First-principles data

surface-hydroxylated α-Al2O3(0001) with bridge-bonded OH at an areal density of 15.3 nm⁻², band of the bend of OH bonded to two Al (mixed with the bend of OH bonded to two Al and Ti; the 2nd highest in wavenumber of 3 such; one mode per cell) at the reacting site after the step O-SiMe3* + TiCl4 → O-TiCl3* + SiMe3Cl (earlier: SiMe3(NMe2) binds at O-H and loses NMe2 as HNMe2), in-plane cell area of 1.4 nm² by DFT-PBEsol (remark: not checked against measurements; the product may have lower forms; less sure, as it couples to atoms that were held; rough, from few k-points) → total in-plane IR intensity per cell (both components added) 410 km/mol
bare MgO(100) slab, one impact of a neutral 25 eV H atom, polar angle 0°, impact parameter 1.09 Å relative to the outermost O and 1.11 Å relative to the outermost Mg, 0 K, depth referenced to the highest host atom (negative above) by r2SCAN molecular dynamics (remark: one trajectory, not a mean) → instantaneous slab kinetic energy (t = 5.8 fs) 0.16 eV, instantaneous slab kinetic energy (t = 6.7 fs) 0.22 eV, instantaneous slab kinetic energy (t = 13.2 fs) 1.57 eV, instantaneous slab kinetic energy (t = 18.4 fs) 1.95 eV, instantaneous slab kinetic energy (t = 20.2 fs) 2.88 eV, instantaneous slab kinetic energy (t = 27.8 fs) 1.99 eV
clean Rh(111) surface, surface Rh atom (bonded to 9 Rh, and to C and Ni of the adsorbate; 0.1 Å above the adsorbate-free surface's top heavy atom) beside the adsorbed product of the step Ni(CO)4 → Ni(CO)3* + CO*, coverage 1.01 × 10¹⁴ cm⁻² by r2SCAN+rVV10 (remark: the product may have lower forms) → length of the shortest rhodium–rhodium bond 2.70 angstrom, maximum bond distance r_max(Rh–Rh) 2.72 angstrom, substrate–adsorbate bond distance d(Rh–C) 2.06 angstrom, substrate–adsorbate bond distance d(Rh–Ni) 2.58 angstrom
clean TiN(111), Ti-terminated, etch step NF3(g) → 3 F (each on 3 Ti) + N (on 3 Ti) (NF3 breaking its N-F bond), surface area of 0.93 nm² per cell by r2SCAN+rVV10 (remark: not checked against measurements; no saddle was found; r2SCAN+rVV10's magnetism here may be an artefact) → ΔE‡ relative to the initial state 0.00 eV
bare Ir(111), ordered monolayer of the sulfonic acid C12H26O3S (R-SO3H → RSO3* + ½ H2, R = dodecyl), 4.49 molecules per nm², 2 per cell by BEEF-vdW on rev-vdW-DF2 geometries (remark: this kind of calculation missed its lab check; such changes were mostly too negative) → overlayer-induced change in work function ΔW -1.80 eV
surface-bound SiClI on silicon-terminated Mo5Si3(110) by rev-vdW-DF2 → closest Si(ads)–Mo(surf) contact 2.50 angstrom, length of the Cl–Si bond in the adsorbed state 2.10 angstrom, length of the Si–I bond in the adsorbed state 2.51 angstrom
polar orthorhombic (Pca21) ZrO2 with Mg on 6.25% of the cation sites and Nb on 12.5% of the cation sites, stress-free, one quasi-random Zr26Nb4Mg2O64 cell by r2SCAN+rVV10 (remark: not checked against measurements) → ε_∞ (mean) 5.15
hydroxylated monoclinic HfO2(-111), with 2.3 terminal OH and 2.3 bridging OH per nm², band of the Hf-O stretch of OH bonded to Al and Hf (one mode per cell) at the reacting site after the step O-H* + AlEt3 → O-AlEt2* + C2H6, 1.3 nm² cell by r2SCAN+rVV10 (remark: the product may have lower forms) → avg. bond length (stretching bonds) 2.153 angstrom, bond-projected interatomic force constant in Cartesian coordinates 6.3 eV/Å², band composition (share of the assigned motion) 60 %
CHOH* decomposition to CH* and OH* over the Si-terminated (210) facet of HfSi (lattice parameters ordered b < c < a) by harmonic transition-state theory on optB88-vdW//rev-vdW-DF2 (remark: the same calculation in rev-vdW-DF2 missed its lab check on barriers) → decadic logarithm of the forward rate coefficient in s⁻¹ at 200 °C 11.8, decadic logarithm of the forward rate coefficient in s⁻¹ at 300 °C 12.1, decadic logarithm of the forward rate coefficient in s⁻¹ at 400 °C 12.3, log10 of the reverse rate constant in s⁻¹ at 300 °C, per site at unit coverages -2.6
N2 adsorbed on the Al/Ru termination of RuAl(110) by r2SCAN+rVV10//rev-vdW-DF2 (remark: the same calculation in rev-vdW-DF2 missed its lab check on binding energies; the slab's lower magnetic state isn't used) → harmonic ΔG_ads at 200 °C, 10 Pa 0.11 eV, harmonic ΔG_ads at 300 °C, 10 Pa 0.32 eV, harmonic ΔG_ads at 400 °C, 10 Pa 0.54 eV
wurtzite ZnO with Na on 25% of the cation sites and In on 25% of the cation sites, stress-free, one quasi-random Zn24Na12In12O48 cell, lowest unconstrained path found for polarization reversal in 48 formula units by DFT-r2SCAN (remark: not checked against measurements) → ferroelectric switching energy barrier 8.4 meV per formula unit
carborundum (#216), uniaxial tension along [100] superimposed on a constant hydrostatic pressure of 4 GPa, other stress components relaxed, stress and strain relative to the hydrostatic state by DFT-r2SCAN → shortest Si–C bond length at peak stress among bonds present in the unstrained crystal 2.09 angstrom, longest Si-C distance at maximum stress among pairs that are neighbours in the undeformed lattice 2.09 angstrom
reaction Ti(CH3CH(CH3)O)4* → Ti(CH3CH(CH3)O)3(CH3C(CH3)O)* + H* on Si-terminated C54-TiSi2(111) precovered with 3.3 N(CH3)2 per nm², in-plane cell area 1.82 nm² by RPBE//rev-vdW-DF2 → transition-state level on the energy profile, with the gas-phase reactant as zero 2.20 eV
In-Ga-O in the amorphous phase (In:Ga at. ratio 1:2), O atom (bonded to 1 In and 2 Ga; 2.91 Å from the defect) at interstitial H (charge -1; as H on metal; nearest metals In at 1.7 Å, In at 2.3 Å, Ga at 3.0 Å, In at 3.1 Å and Ga at 3.1 Å) by LAK on r2SCAN geometries (remark: such values missed their lab check; a learned potential made the glass; usually not the lowest form at this charge) → ¹⁷O C_Q 4.25 MHz
Cu2Al3 intermetallic (#164), rearranged defect that replaces one Cu with Cl by RPBE (remark: not checked against measurements) → formation energy relative to that of off-center Cl on Cu's site -0.23 eV
one Br atom on a free-standing trigonal-prismatic (1H) MoS2 monolayer with one missing S in each face at the closest possible spacing by RPBE-D3(0) on r2SCAN+rVV10 geometries (remark: barely checked against measurements) → E(host) + E(free atom) − E(host + atom) at the lowest-energy site 2.69 eV, relative energy at the most stable site, ½ Br2 reference -1.58 eV, ΔE vs a pristine-sheet adatom (deepest site) -1.97 eV
alpha-quartz germanium(IV) oxide, vanadium incorporated on the Ge sublattice by DFT-r2SCAN → vanadium Bader net charge at a total defect charge of +1 2.34 e, vanadium Bader net charge at a total defect charge of 0 2.17 e, vanadium Bader net charge at a total defect charge of -1 1.93 e
the aqueous cleavage of the Si-N bond of Si(NH2)3-NH2 (a cluster model of silicon nitride) by H3PO4 with H3O⁺, 3 further explicit waters, etchant at 1 mol/L, its parts already together, associative path by ωB97M-V/SMD//B3LYP-D4 (remark: this method missed its lab check) → electronic energy of the fifth intermediate (adduct) relative to the separated reactants -297.4 kJ/mol
Si(100)-(2×1), with one H on each dimer atom, etch step (*Si)2SiBr2 → the surface without it + SiBr2(g) (SiBr2 leaving; once the site has reacted with 1 HBr), 1.18 nm² cell by r2SCAN+rVV10 (remark: this method missed its lab check on barriers; a lower path may exist; the products lie above the transition state; the saddle covers only part of the step) → reaction barrier height 2.34 eV, overall activation barrier including desorption (largest uphill energy difference from any state to a later one) 3.39 eV
amorphous Ga-Zn oxide (Ga:Zn = 5:1), 12 O atoms (those within 4 Å of the defect) at an O vacancy (charge +2; the missing O was bonded to 3 Ga and 1 Zn; nearest metals Ga at 1.9 Å, Ga at 2.3 Å, Zn at 2.5 Å, Ga at 2.8 Å and Ga at 3.0 Å) by DFT-r2SCAN (remark: not checked against measurements; a learned potential made the glass; includes a lasting rearrangement of the glass; without the cell's charged background, about 0.2 eV higher per unit of positive charge) → average defect-induced change in the initial-state O 1s binding energy of the same atoms 0.10 eV
HfZrO4 (Pc), W on Hf's site next to interstitial H, net spin 1 μB at charge +2 and 2 μB at charge +1, in a metastable form at charge +2 by DD-r2SCAN (remark: the pair isn't bound at some charges) → (+1/+2) charge transition level above the VBM 3.29 eV, (+1/+2) charge transition level below the CBM 3.04 eV
pre-reaction complex of the gas-phase protolysis TiBr4 + CH3C(O)OH → Ti(CH3C(O)O)Br3 + HBr, in the singlet electronic state by PW6B95-D3(BJ)//ωB97X-D3(BJ) (remark: not checked against measurements) → enthalpy at 298 K with respect to the infinitely separated reactants -43.3 kJ/mol
surface reaction Si3H8* → SiH3SiH2* + SiH3* over Si-terminated tetragonal MoSi2(112) pre-covered by 9.7 adsorbed CO per square nanometre, in-plane cell area 1.24 nm² by optB88-vdW//rev-vdW-DF2 (remark: the same calculation in rev-vdW-DF2 missed its lab check on clean surfaces' barriers; the layer has a lower arrangement that the search missed; the surface itself rearranges; counts from the reactant's rearranged layer; may include a further rebuilding of the surface; only an estimate, as no saddle converged) → transition-state level on the energy profile, with the gas-phase reactant as zero 2.15 eV
otherwise H-terminated diamond (111) surface, reaction H2O(g) → OH* + H* (dissociative adsorption) at two neighbouring top atoms (bare C and bare C), A = 0.88 nm² per surface cell by HSE06-D3(BJ)//r2SCAN+rVV10 (remark: not checked against measurements; a structure isn't fully relaxed; its electronic state is in doubt) → pre-reaction adsorption energy, negative when bound -0.30 eV, reaction energy ΔE, separated reactants → product -3.41 eV
a shorted capacitor of tetragonal (P4mm) PbTiO3 (001) between SrO-ended SrRuO3(001) electrodes, 17 cation planes thick, ending in TiO2, cubic perovskite SrRuO3 strained to fit the film, abrupt single-domain model, with Nb in place of all the outermost cations at its top interface, polarized away from the top interface by PBEsol with a finer k-mesh on r2SCAN+rVV10 geometries (remark: the same calculation in HSE06 missed its lab check; sensitive to the k-mesh; carriers spilled into the film in r2SCAN+rVV10, so barriers and fields reflect a pinned band edge, not the interface; electrons in the film probably pin an interface's barrier) → E_C − E_F at the interface that the polarisation points away from 0.33 eV, electron Schottky barrier height with polarization pointing toward the interface -0.30 eV, hole barrier height for polarization directed away from the interface 1.32 eV, hole SBH at the interface on the head side of the polarization vector 1.95 eV
the gas-phase protolysis VOCl3 + HCOOH → VO(HCOO)Cl2 + HCl by transition-state theory with Eckart tunneling on PBE0-D3(BJ)//ωB97X-D3(BJ) (remark: the same calculation in ωB97M-V missed its lab check on rates) → log₁₀ of the second-order rate constant (cm³ molecule⁻¹ s⁻¹) in the infinite-pressure limit at 100 °C -18.6, log₁₀ of the second-order rate constant (cm³ molecule⁻¹ s⁻¹) in the infinite-pressure limit at 200 °C -17.7, log₁₀ of the second-order rate constant (cm³ molecule⁻¹ s⁻¹) in the infinite-pressure limit at 300 °C -17.1, log₁₀ of the second-order rate constant (cm³ molecule⁻¹ s⁻¹) in the infinite-pressure limit at 400 °C -16.7
Ga-Zn-O in the amorphous phase (Ga:Zn at. ratio 1:1), O atom (neighbours Zn at 1.88 Å (which has 4 O), Zn at 1.96 Å (4 O), Zn at 1.97 Å (4 O), Zn at 2.04 Å (3 O); 3.03 Å from the defect) at interstitial H (charge -1; as H on metal; nearest metals Zn at 1.6 Å, Ga at 2.1 Å, Ga at 2.4 Å, Zn at 3.0 Å and Zn at 3.1 Å) by r2SCAN ΔSCF (remark: not checked against measurements; a learned potential made the glass; usually not the lowest form at this charge; without the cell's charged background, about 0.2 eV higher per unit of positive charge) → O 1s chemical shift in binding energy, referenced to the average of all O sites in the defect-free film -0.42 eV
amorphous indium gallium zinc oxide with an atomic ratio of In:Ga:Zn = 2:1:3, O atom (bonded to 1 In and 3 Zn; 3.67 Å from the defect) at an O vacancy holding two H (charge 0; as two H on metals; the missing O was bonded to 4 In; nearest metals In at 2.2 Å, In at 2.3 Å, In at 2.4 Å, In at 2.8 Å and Zn at 3.0 Å) by HSE06 on r2SCAN geometries (remark: such values missed their lab check; a learned potential made the glass) → ¹⁷O C_Q -2.63 MHz
gallium mononitride, Sc–Li defect pair (ScGa–LiGa), charge 0, spin 1, about Cs symmetry, nucleus: Ga with 4 N at 1.93 to 1.96 Å, 1.96 Å from the atom with the most spin, mean of 2 alike by r2SCAN on HSE06 geometries → C_Q(⁶⁹Ga) 12.2 MHz, N↑ − N↓ in the atom's Voronoi cell -0.005 electrons
non-crystalline Al2O3 on (001)-oriented In2O3 in the bixbyite structure, O atom (bonded to 4 Al at 1.86 to 1.95 Å; 5.0 Å from the defect's centre; 5.2 Å into the amorphous Al2O3 from the interface) at an O vacancy (charge +2; 1.9 Å into the amorphous Al2O3 from the interface) in a stack by r2SCAN ΔSCF on HSE06 geometries (remark: atoms' shifts narrowly missed their lab check; one small model of the interface; includes a wider rearrangement of the stack) → defect-induced shift in the O 1s binding energy of the same atom 1.50 eV
amorphous In-Ga-Zn oxide (In:Ga:Zn = 1:1:4), Zn atom (bonded to 4 O; to 5 O without the defect; 3.87 Å from the defect) at interstitial H (charge -1; as a hydroxyl; nearest metals Ga at 2.4 Å, Ga at 2.6 Å, Ga at 2.6 Å, Zn at 2.7 Å and Zn at 2.8 Å) by LAK on r2SCAN geometries (remark: such values missed their lab check; a learned potential made the glass; it may ionize in a larger cell; metals trap two of the electrons, and in HSE06 such forms are almost never as stable as charge +1; includes a lasting rearrangement of the glass) → C_Q(⁶⁷Zn) -14.6 MHz
extra Ir atom in amorphous sp²-bonded BN, q = 0, ensemble mean over amorphous models, lowest-energy site in each by DFT-r2SCAN (remark: the glass is a bond-switching model; the guest binds to a flaw of the glass in some cells) → Bader charge on the Ir atom 0.04 e, total magnetic moment 1 μ_B